Q: What does DFT (r2SCAN) give for the Moᵢ defect in elemental silicon (Si) (minimum-energy configuration at every charge state)?
A: The elastic dipole P at charge 0, with Pij = P δij (positive for expansion of the host) is 1.7 eV.